DFT results

| formula | space group | system | method | remark | result |
|---|---|---|---|---|---|
| HfCl4 adsorbed on NH2/NH3-terminated AlN(0001), 3 NH2 and 1 NH3 per 4 top Al atoms | - | coverage 1.00 per nm², intact | r2SCAN+rVV10 | the slab has an unscreened polarization field | adsorbate charge state from Bader charge analysis (net charge, electron gain negative) -0.23 e; adsorption-induced vacuum level shift 2.81 eV |
| elementary step CH3CH2CH2C* + * → CH3CH2CHC* + H* on Ru(10-15) | - | - | harmonic transition-state theory on RPBE//rev-vdW-DF2 | - | log10 of the rate constant of the forward reaction in s⁻¹ at 200 °C 8.9; log10 of the rate constant of the forward reaction in s⁻¹ at 300 °C 9.6; log10 of the rate constant of the forward reaction in s⁻¹ at 400 °C 10.1; base-10 logarithm of the per-site reverse rate constant in s⁻¹ at 300 °C and unit coverages 5.2 |
| [NbOF2(OH)2(H2O)]⁻ + HF = [NbOF3(OH)(H2O)]⁻ + H2O (aqueous) | - | - | ωB97M-V/SMD//B3LYP-D4 with 12 explicit outer waters | not checked against measurements, and ωB97M-V/SMD's mean absolute error on binding constants is 1.8 log units | common logarithm of the reaction equilibrium constant at 25 °C 4.3; ΔG°_rxn(25 °C) -24.7 kJ/mol |
| NiAl | Pm-3m | under a constant hydrostatic pressure of 4 GPa, in tension along [100], other stresses relaxed, stress and strain counted from the hydrostatic state | DFT-PBEsol | past the first instability in r2SCAN | true stress in tension at 40% strain 34.7 GPa; true stress in tension at 42.5% strain 37.5 GPa; true stress in tension at 45% strain 39.9 GPa; true stress in tension at 47.5% strain 42.1 GPa; true stress in tension at 50% strain 43.8 GPa; true stress in tension at 52.5% strain 45.2 GPa |
| homogeneous gas-phase protolytic reaction between WCl6 and CH3OH producing W(CH3O)Cl5 and HCl | - | - | PW6B95-D3(BJ)//ωB97X-D3(BJ) (ωB97X-V for some structures) | the same calculation in ωB97M-V missed its lab check on activation energies; part of the path wasn't followed, so the barrier may be higher | singlet TS enthalpy relative to isolated reactants (T = 298 K) 68.5 kJ/mol |
| the gas-phase dissociative electron attachment e⁻ + TaI4 → TaI3⁻ + I | - | - | B2GP-PLYP-D3(BJ)//ωB97X-D3(BJ) | not checked against measurements | minimum energy thermochemically required for the reaction at 0 K 1.60 eV |
| an intermediate of the gas-phase oxidative addition RhCl3 + H2 → RhH2Cl3 | - | singlet, with both the old and the new bonds | ωB97X-D3(BJ) | - | q_Hirshfeld (first reactant fragment) -0.10 e |
| single Nb atom on unsupported 1H-phase MoS2 monolayer with one substitutional O at an upper-face S site | - | where it lands from below | r2SCAN+rVV10 | this method missed its lab check | z (mid-plane of the sheet = 0) -2.95 angstrom |
| the aqueous cleavage of the Si-O bond of Si(OSiH3)2F-OSiH3 (a cluster model of SiO2) by water (helped by H3PO4) | - | 3 further explicit waters, etchant at 1 mol/L, associative path | B3LYP-D4/C-PCM | this method missed its lab check | Gibbs free energy increase at 25 °C between the two points that define the ωB97M-V barrier 64.7 kJ/mol |
| amorphous InGaZnO4 (cooled at 3 K/ps) | - | O atom (neighbours Ga at 1.86 Å (which has 5 O), In at 2.10 Å (5 O), In at 2.10 Å (5 O); 2.57 Å from the defect) at an O vacancy (charge 0; the missing O was bonded to 3 In and 1 Zn; nearest metals In at 1.4 Å, In at 2.0 Å, In at 2.7 Å, Zn at 2.7 Å and Ga at 3.1 Å) | HSE06 ΔSCF on r2SCAN geometries | not checked against measurements; a learned potential made the glass; it may ionize in a larger cell | O 1s chemical shift in binding energy, referenced to the average of all O sites in the defect-free film -0.52 eV |
| R-stacked bilayer of trigonal prismatic MoS2 with the top-layer anions directly above the bottom-layer metal atoms | - | under a vertical pressure of 1 GPa, sites lettered from the bottom, anions in capitals | rev-vdW-DF2 | not checked against measurements; sensitive to the choice of valence shells | vdW gap d_vdW (atomic plane to atomic plane) 2.910 angstrom |
| tetragonal P4mm BaTiO3(001) ferroelectric capacitor with Fe(001) electrodes under short-circuit boundary conditions | - | 17 cation planes thick, ending in TiO2, bcc Fe strained to fit the film, abrupt single-domain model | LDA on r2SCAN+rVV10 geometries | the same calculation in r2SCAN+rVV10 missed its lab check; carriers spilled into the film in r2SCAN+rVV10, so barriers and fields reflect a pinned band edge, not the interface; includes any change in the interface's bonding | Δφ_Bn on switching P from pointing toward the electrode to pointing away from it 0.28 eV |
| lone carbon adatom on otherwise adsorbate-free β-Mo2N(001) | - | - | transition-state theory on RPBE with rev-vdW-DF2's prefactor | the same calculation in r2SCAN+rVV10 missed its lab check on barriers | hop frequency per pathway in the easiest direction at 25 °C 5.9e-29 s⁻¹; hop frequency per pathway in the easiest direction at 100 °C 1.1e-20 s⁻¹; hop frequency per pathway in the easiest direction at 250 °C 3.3e-11 s⁻¹; hop frequency per pathway in the easiest direction at 400 °C 5.7e-06 s⁻¹ |
| diffusion of the B interstitial or interstitialcy in bulk diamond-cubic Si | - | charge 0 | DFT (r2SCAN) | not checked against measurements | E_mig 0.27 eV |
| amorphous Ga2O3 | - | Ga atom (neighbours O at 1.93, 1.94, 1.98, 2.03 and 2.12 Å; nearest metal Ga at 2.99 Å; 4.5 Å from the defect) at an O vacancy (charge +1; the missing O was bonded to 3 Ga; nearest metals Ga at 1.7 Å, Ga at 1.9 Å, Ga at 2.1 Å, Ga at 3.0 Å and Ga at 3.5 Å) | LAK on r2SCAN geometries | not checked against measurements; a learned potential made the glass; the isotropic part lacks core polarization; this form is never the stable one in HSE06 | ⁶⁹Ga isotropic hyperfine coupling constant 83.0 MHz; smallest-magnitude principal value of the ⁶⁹Ga hyperfine tensor 79.0 MHz; intermediate-magnitude principal component of the gallium-69 hyperfine interaction 79.0 MHz; principal ⁶⁹Ga HFCC (largest in magnitude) 92.0 MHz |
| clean Mo(110) surface | - | reaction MoO2Cl2 → MoO2Cl* + Cl* at a full inhibitor layer of thiophene (bound by thiophene → C4H4S*; 2.6 per nm²), less one molecule per cell,, 1.54 nm² cell, gas at 10 Pa | transition-state theory on optB88-vdW//r2SCAN+rVV10 | not checked against measurements; the product can fall back, so it assumes a further step that takes 1 s; with estimated vibrations | log₁₀ of the net reaction rate per surface site (s⁻¹) at 250 °C, side reactions ignored -4.6; log₁₀ of the net reaction rate per surface site (s⁻¹) at 400 °C, side reactions ignored -3.6; log₁₀ of the net reaction rate per surface site (s⁻¹) at 550 °C, side reactions ignored -2.9 |
| O-site vacancy in 1:3 In:Zn amorphous oxide (cation atomic ratio) | - | 153-atom sample no. 4 | HISS + transition-state theory with r2SCAN prefactors | a learned potential made the glass; not checked against measurements | log10 D (cm²/s) at 100 °C, E_F at the CBM, with trapping in charge state 0 -18.8; log10 D (cm²/s) at 200 °C, E_F at the CBM, with trapping in charge state 0 -15.1; log10 D (cm²/s) at 300 °C, E_F at the CBM, with trapping in charge state 0 -12.8; log10 D (cm²/s) at 400 °C, E_F at the CBM, with trapping in charge state 0 -11.3 |
| Ir_W in a-W2C | - | mean over sites | DFT (r2SCAN) | not checked against measurements; a learned potential made the glass; sites were chosen for an easy hop of the host's atom | binding energy to a neighboring W vacancy (positive = attractive) -0.17 eV; jump barrier into an adjacent tungsten vacancy 0.53 eV; excess activation energy of vacancy-mediated hopping over W's own (hop barrier difference less vacancy binding) -0.14 eV |
| bare TiN(100) | - | reaction Ru(dmbd)(CO)3 → Ru(CO)3* + dmbd* (Ru(dmbd)(CO)3 = tricarbonyl(2,3-dimethylbutadiene)ruthenium) at a full inhibitor layer of butylphosphonic acid (bound by BuPO3H2 → PC4H10O3* + ½ H2; 5.6 per nm²), less one molecule per cell,, 1.78 nm² cell | r2SCAN+rVV10 | not checked against measurements; a surface atom is drawn up, over an unknown barrier; its electronic state is in doubt; the top may be a constrained point on the way into the layer | ΔE_TS (vs. separated reactants) 7.54 eV; inhibitor-induced shift in transition-state energy (inhibited minus uninhibited surface, each at its best site) 8.60 eV |
| reaction RhCp(CO)2* → Rh(cyclo[CCHCHCHCH])(CO)2* + H* on Rh(111) precovered with 5.1 O per nm² | - | 1.57 nm² cell | optB88-vdW//rev-vdW-DF2 | the same calculation in rev-vdW-DF2 missed its lab check on clean surfaces' barriers | forward activation barrier from the adsorbed reactant 1.28 eV; apparent activation energy relative to the gas-phase reactant -1.50 eV; transition-state energy relative to that on the clean surface, both referenced to the gas phase 0.92 eV |
| strained Ge(001)-2x1:H (+1.5% in-plane, negative for compression) | - | reaction H* + H* → H2(g) (recombinative desorption) at the two atoms of one dimer (Ge-H and Ge-H), 2.64 nm² cell | transition-state theory on HSE06-D3(BJ)//r2SCAN+rVV10 with a ωB97M-V cluster correction | r2SCAN+rVV10 missed its lab check on barriers | log10 of the rate constant in s⁻¹ at 300 °C -7.4; log10 of the rate constant in s⁻¹ at 400 °C -4.2; log10 of the rate constant in s⁻¹ at 500 °C -1.9 |
| reaction TiCpCl2* → TiCpCl* + Cl* on Si-terminated C54-TiSi2(111) | - | - | optB88-vdW//rev-vdW-DF2 | this method puts whole depositions too far uphill | energy of reaction with all species adsorbed separately 0.04 eV |
| Sc2Ru12P7 | P-6 | r2SCAN structure | HSE06 + Boltzmann transport with a constant mean free path | the same calculation in r2SCAN missed its lab check; so anisotropic that a polycrystal's value can lie far from the mean | low-field Hall coefficient R_0 for H ∥ a at T = 295 K 4.72 ×10⁻¹⁰ m³/C; weak-field ordinary Hall constant at 295 K for a c-axis field (positive if hole-like) 13.9 ×10⁻¹⁰ m³/C; orientation-averaged normal Hall coefficient at 295 K (low field, negative for n-type conduction) 7.79 ×10⁻¹⁰ m³/C |
| Cu2O(100) with 5.6 bridging OH per nm² (a model of copper's native oxide) | - | reaction O-H* + Ti(NMe2)4 → O-Ti(NMe2)3* + HNMe2 (Ti(NMe2)4 = tetrakis(dimethylamido)titanium), 1.43 nm² cell | r2SCAN+rVV10 | - | Bader charge of the reacting H atom at the transition state 0.56 e; Bader charge of the reacting Ti atom at the transition state 2.09 e; Bader charge of the reacting N atom at the transition state -1.22 e |
| OH-covered Si-terminated Mo5Si3(110) | - | 1.01 nm² cell | rev-vdW-DF2 | not checked against measurements; at best metastable in rev-vdW-DF2 | E_f per adsorbate at 15.9 nm⁻² (average, referenced to H2O(g) and H2(g)) -0.71 eV |
| HfZrO4 | P-1 | As at the Hf position (As_Hf), an ordered alloy, in the growth that favours it most, with chemical potentials relative to the elements of -0.76 eV for As and -8.21 eV for Hf | r2SCAN with HSE06 band edges | not checked against measurements | defect formation energy at the valence band maximum (q = +1) -0.89 eV; defect formation energy at the valence band maximum (q = 0) 1.76 eV; defect formation energy at the valence band maximum (q = -1) 3.66 eV; formation energy (E_F = E_g/2) 0.97 eV |
| β-Si3N4(0001) with NH2 and NH coverages of 6.0 and 6.0 nm⁻² | - | etch step (*N)2GeF2 + HF(g) + H2O(g) → (*N)GeF3···*NH + H2O(g) (HF adding across the Ge-N back bond, with H2O as the proton's relay; once the site has reacted with 1 HF; Ge in place of the reacting Si atom; the site also has a dative bond to *NH2), 1.50 nm² cell | r2SCAN+rVV10 | - | Ge-F distance at the transition state (a bond that the reaction forms) 2.70 Å; O-H distance at the transition state (a bond that the reaction forms) 1.24 Å; N-H distance at the transition state (a bond that the reaction forms) 1.22 Å; fluorine–hydrogen separation in the transition state for the bond that breaks 1.10 angstrom; oxygen–hydrogen separation in the transition state for the bond that breaks 1.34 angstrom; TS imaginary frequency (lower bound) 741 cm^-1 |
| reaction WHCp2* → WCp2* + H* on W(110) | - | - | r2SCAN+rVV10//rev-vdW-DF2 | this method puts whole depositions too far uphill | energy of reaction with all species adsorbed separately -0.31 eV |
| gas-phase reaction AlH2(vinyl) → AlH2 + vinyl | - | - | ωB97M(2)//PBE0-D3(BJ) | not checked against measurements | BDE at 298 K 388.4 kJ/mol |
| an N vacancy near the interface of Si3N4 on the polar faces of Al0.25Ga0.75N | - | 3.3 Å into the Al0.25Ga0.75N from interface 2, the N face, (000-1), of Al0.25Ga0.75N against Si3N4, at a site bonded to 1 Al + 3 Ga | DFT (r2SCAN) | one site in one model; not converged with the cell's size; the same calculation in HSE06 missed its lab check | +3/+1 trap level above the Al0.25Ga0.75N valence band edge 0.36 eV |
| Al0.83Sc0.17N in the NaCl (B1) structure containing 2.08% lutetium on the metal sites | - | stress-free, one quasi-random Al39Sc8LuN48 cell | r2SCAN+rVV10 | - | mean q_B(Al) 2.53 e; mean q_B(Sc) 1.89 e; mean q_B(Lu) 1.94 e; mean q_B(N) -2.41 e |
| InAs | - | Si at an interstitial site (Si_i), charge +2, no free-carrier scattering, 1e20 defects/cm³, 300 K, relaxation-time approximation | HSE06 (partly with r2SCAN force constants) + T-matrix and Boltzmann transport | the same calculation in r2SCAN missed its lab check on dopants that give free carriers; the defect's scattering is probably a little low | frequency at which the cumulative κ_L reaches 50% of its total 0.95 THz; phonon mean free path (MFP) at which cumulative κ reaches 50% of the total 570 nm |